Simulation summary

Compound, Space group, Case, Method, Remark, Result
bare Mo(110) slab, -, "reaction Ru(EtCp)2 → C14H17Ru* + H* (by C-H scission; Ru(EtCp)2 = bis(ethylcyclopentadienyl)ruthenium) at a full inhibitor layer of pyridine (bound by pyridine → C5H4N* + ½ H2; 4.6 per nm²), less one molecule per cell,, slab cell with a surface area of 1.54 nm²", r²SCAN+rVV10, "the inhibitors move aside, over an unknown barrier", reacting C-H distance at the transition state 1.58 Å; reacting H-Mo distance at the transition state 2.20 Å; reacting C-Mo distance at the transition state 2.42 Å
La on Si's site in a stack of amorphous SiO2 between Ru(0001) electrodes with 1.1 more O per nm², -, "2.8 Å from the electrode's outer plane at interface 1, at a site bonded to 4 O, 10.5×10¹³ per cm²", r2SCAN meta-GGA, one site in one model; includes another atom's leaving its site; only its sign was checked against measurements, shift of the electron barrier (positive if the effective work function rises) 0.29 eV
"hydroxylated rutile SnO2(110), with 4.7 terminal OH and 4.7 bridging OH per nm², after replacing 9.3 OH per nm² by Cl", -, A = 1.29 nm² per surface cell, HSE06//r²SCAN+rVV10, sensitive to the slab's thickness, highest occupied level of the slab's upper half (relative to vacuum) -7.36 eV; lowest unoccupied level of the slab's upper half (relative to vacuum) -6.16 eV
breakdown of RhCl(PF3)2 already adsorbed on rhodium (111) into RhCl(PF3)* and PF3*, -, -, harmonic transition-state theory on r²SCAN+rVV10//rev-vdW-DF2, the same calculation in rev-vdW-DF2 missed its lab check on barriers; it probably has a faster way to split; the slab's lower magnetic state isn't used, "log10 of the forward rate constant in s⁻¹ (200 °C) 11.1; log10 of the forward rate constant in s⁻¹ (300 °C) 11.5; log10 of the forward rate constant in s⁻¹ (400 °C) 11.7; log10 of the backward rate constant in s⁻¹ (300 °C, per site at unit coverages) 6.8; log10 of the reaction probability per collision from the gas (300 °C) 0.0"
4H-SiC, P63mc, "Zr on Si's site, 4H polytype, quasi-cubic (k) Si site, neutral, averaged over directions", PBEsol (partly with r²SCAN force constants) + T-matrix and Boltzmann transport, "the same calculation in r2SCAN missed its lab check; rough, as it's largely extrapolated to long waves; from a small supercell, whose images affect the defect strongly", lattice thermal conductivity at 300 K (1e21 defects/cm³) 56.6 W/(m K)
"tetragonal (P42/nmc) ZrO2 with Y on 12.5% of the cation sites, Ti on 6.25% of the cation sites and compensating vacancies on 3.12% of the O sites", -, "stress-free, one quasi-random Zr26Y4Ti2O62 cell", r2SCAN meta-GGA, "not checked against measurements; the tetragonal cell is distorted, and is tetragonal only on average; the cell is held, and may deform if free", mean optical permittivity 4.99
bare monoclinic HfO2(-111), -, "N atom (bonded to 2 C and Si, and to Hf of the surface) of intact adsorbed SiMe3(NMe2), coverage 0.76 per nm²", r²SCAN ΔSCF on r²SCAN+rVV10 geometries, not checked against measurements, core-level N 1s binding-energy shift (relative to N bonded to 2 C and Si in gaseous SiMe3(NMe2)) 0.64 eV; initial-state part of the N 1s shift (relative to N bonded to 2 C and Si in gaseous SiMe3(NMe2)) 2.01 eV; final-state (screening) part of the N 1s shift (relative to N bonded to 2 C and Si in gaseous SiMe3(NMe2)) -1.37 eV
"w-Al0.67Sc0.33N(0001) capacitor (Pt(111) electrodes, shorted, V = 0)", -, "8 cation planes thick, ordered alloy with zigzag chains of the rarer cation, fcc Pt strained to fit the film, abrupt single-domain model, with Al in place of all the outermost cations at its top interface, polarized toward the top interface", PBEsol with a finer k-mesh on r²SCAN+rVV10 geometries, the same calculation in HSE06 missed its lab check, electron barrier (interface that the polarization points away from) 1.42 eV; electron barrier (interface that the polarization points toward) 1.58 eV; hole barrier (interface that the polarization points away from) 1.33 eV; hole barrier (interface that the polarization points toward) 1.17 eV
"In-Ga-Zn oxide (amorphous, 1:2:1 metal atomic ratio)", -, "O atom (bonded to 1 In and 2 Ga; 2.83 Å from the defect) at interstitial H (charge -1; as a hydroxyl; nearest metals Ga at 2.4 Å, In at 2.5 Å, Ga at 2.8 Å, Ga at 2.9 Å and In at 3.0 Å)", r2SCAN meta-GGA, "not checked against measurements; a learned potential made the glass; it may ionize in a larger cell; metals trap two of the electrons, and in HSE06 such forms are almost never as stable as charge +1; includes a lasting rearrangement of the glass; without the cell's charged background, about 0.2 eV higher per unit of positive charge; with the core hole its sign may differ", initial-state O 1s binding-energy shift (relative to its element's mean in the defect-free film) -0.26 eV; initial-state O 1s binding-energy shift (relative to the same atom without the defect) -0.17 eV
the reaction Ir(CH2CHCH2)3(g) + 9 HCOOH(g) → Ir(s) + 18 CO(g) + 33/2 H2(g), -, -, RPBE//rev-vdW-DF2, "this method missed its lab check, putting depositions too far uphill", electronic reaction energy 17.95 eV; reaction free energy with each gas at 1 bar (200 °C) -2.24 eV; reaction free energy with each gas at 1 bar (300 °C) -5.58 eV; reaction free energy with each gas at 1 bar (400 °C) -8.96 eV
amorphous form of InGaZnO4, -, "Zn atom (bonded to 5 O; 2.64 Å from the defect) at interstitial H (charge +1; as a hydroxyl; nearest metals Ga at 2.3 Å, Zn at 2.4 Å, Zn at 2.6 Å, In at 2.8 Å and In at 2.8 Å)", r2SCAN meta-GGA, "not checked against measurements; a learned potential made the glass; includes a lasting rearrangement of the glass; without the cell's charged background, about 0.2 eV higher per unit of positive charge; with the core hole its sign may differ", initial-state Zn 1s binding-energy shift (relative to its element's mean in the defect-free film) 0.01 eV; initial-state Zn 1s binding-energy shift (relative to the same atom without the defect) -0.25 eV
"Ge:P (Fd-3m, [P] = 6.8×10²⁰ cm⁻³, 1.56% of Ge sites)", -, "neutral dopants in a periodic supercell, undoped r2SCAN lattice parameters, without SOC, CBM taken at L", HSE06 on r²SCAN geometries, not checked against measurements; the sampled k-points may miss some valleys, Fermi level above the conduction band edge (undoped host with as many electrons in jellium) 0.406 eV